First-principles data

[DFT (r2SCAN)] Mg3ZrRh4 [R-3m]: hyperbolic bandwidth = 0.00 eV, interband ε2 averaged over 800–2500 nm = 30